DFT results

Q: What does PBE give for L12 NiPt3 (Pm-3m)?
A: The lattice constant a is 3.874 Å, the density is 18.39 g/cm³, the mean distance to the nearest neighbour is 2.739 Å, the shortest distance from Pt to its first shell of neighbours is 2.739 Å and the longest distance from Pt to its first shell of neighbours is 2.739 Å.

Task: estimate the r²SCAN result for AgHgSbS3 (Cc).
Answer: energy of formation -0.2 eV per atom